First-principles data

DFT-r2SCAN run on amorphous Ga-Zn oxide (Ga:Zn = 5:1), O atom (bonded to 3 Ga; 3.79 Å from the defect) at interstitial H (charge +1; as a hydroxyl; nearest metals Ga at 2.4 Å, Ga at 2.4 Å, Ga at 2.4 Å, Ga at 2.5 Å and Ga at 2.9 Å) (remark: such values missed their lab check; a learned potential made the glass) finished: nuclear quadrupole coupling constant C_Q of ¹⁷O = 5.06 MHz, quadrupolar asymmetry = 0.47
LAK on r2SCAN geometries run on amorphous oxide of Ga and Zn in the atomic ratio 2:1, O atom (bonded to 3 Ga; 3.78 Å from the defect) at interstitial H (charge +1; as a hydroxyl; nearest metals Ga at 2.4 Å, Zn at 2.5 Å, Ga at 2.6 Å, Ga at 3.0 Å and Ga at 3.1 Å) (remark: such values missed their lab check; a learned potential made the glass) finished: nuclear quadrupole coupling constant C_Q of ¹⁷O = 5.24 MHz